Simulation summary

Calculations on orthorhombic Cu2MnGeS4 with r²SCAN shifted to the HSE06 gap yield a refractive index at 589 nm (along a) of 2.94, a refractive index at 589 nm (along b) of 3.05 and a refractive index at 589 nm (along c) of 3.07.
Calculations on KYPuCl6 (space group P-31c) with r²SCAN+rVV10 shifted to the HSE06 gap yield a refractive index at 589 nm (across c) of 1.53 and a refractive index at 589 nm (along c) of 1.68.
With r²SCAN+U shifted to the HSE06 gap, we obtain for BiNi2InO6 (space group R3) a refractive index at 589 nm (across c) of 2.59 and a refractive index at 589 nm (along c) of 2.50.
With r²SCAN+rVV10 shifted to the HSE06 gap, we obtain for Cs2TlCl5 (space group Pnma) a refractive index at 589 nm (along a) of 1.88, a refractive index at 589 nm (along b) of 1.88 and a refractive index at 589 nm (along c) of 1.90.
Calculations on Rb2Sn3Cl8 (space group C2/m) with r²SCAN+rVV10 shifted to the HSE06 gap yield a refractive index at 589 nm (nearly perpendicular to the bc plane) of 1.97, a refractive index at 589 nm (at 9° from c) of 2.00 and a refractive index at 589 nm (along b) of 2.01.
Calculations on CuP4S3I (space group Cmce) with r²SCAN+rVV10 shifted to the HSE06 gap yield a refractive index at 589 nm (along a) of 2.65, a refractive index at 589 nm (along b) of 2.86 and a refractive index at 589 nm (along c) of 2.64.
Calculations on RbNa2GeF8 (space group P2/m) with r²SCAN shifted to the HSE06 gap yield a refractive index at 589 nm (at 3° from c) of 1.35, a refractive index at 589 nm (along b) of 1.35 and a refractive index at 589 nm (nearly perpendicular to the bc plane) of 1.50.
Calculations on K3MoN3 (space group Cmcm) with r²SCAN shifted to the HSE06 gap yield a refractive index at 589 nm (along a) of 2.40, a refractive index at 589 nm (along b) of 2.31 and a refractive index at 589 nm (along c) of 2.95.
With r²SCAN+U shifted to the HSE06 gap, we obtain for ZnV3O7 (space group Pnma) a refractive index at 589 nm (along a) of 2.21, a refractive index at 589 nm (along b) of 2.11 and a refractive index at 589 nm (along c) of 2.01.
Calculations on AgFeBrCl3 (space group P1) with r²SCAN+U+rVV10 shifted to the HSE06 gap yield a refractive index at 589 nm (at 21° from b) of 2.04, a refractive index at 589 nm (at 23° from a) of 2.06 and a refractive index at 589 nm (at 67° from c) of 2.14.
With r²SCAN+rVV10 shifted to the HSE06 gap, we obtain for ordered Cs1.5Rb0.5AuSb (space group Pm) a refractive index at 589 nm (at 25° from a) of 2.59, a refractive index at 589 nm (at 46° from c) of 3.82 and a refractive index at 589 nm (along b) of 4.07.
With r²SCAN+rVV10 shifted to the HSE06 gap, we obtain for NH4N5 (space group Pcca) a refractive index at 589 nm (along a) of 1.68, a refractive index at 589 nm (along b) of 1.52 and a refractive index at 589 nm (along c) of 1.73.
Calculations on Na3Ni2OsO6 (space group C2/m) with r²SCAN+U shifted to the HSE06 gap yield a refractive index at 589 nm (perpendicular to the ab plane) of 2.01, a refractive index at 589 nm (along b) of 2.25 and a refractive index at 589 nm (along a) of 2.27.
With r²SCAN shifted to the HSE06 gap, we obtain for SrMg3SnN4 (space group Cm) a refractive index at 589 nm (along b) of 2.51, a refractive index at 589 nm (along a) of 2.51 and a refractive index at 589 nm (perpendicular to the ab plane) of 2.57.
Calculations on Sb3O6TeCl (space group Cm) with r²SCAN+rVV10 shifted to the HSE06 gap yield a refractive index at 589 nm (at 54° from c) of 1.91, a refractive index at 589 nm (at 22° from a) of 1.97 and a refractive index at 589 nm (along b) of 2.11.
With r²SCAN+rVV10 shifted to the HSE06 gap, we obtain for C16H32N6NiO14 (space group P-1) a refractive index at 589 nm (at 24° from a) of 1.52, a refractive index at 589 nm (at 26° from c) of 1.78 and a refractive index at 589 nm (at 51° from b) of 1.80.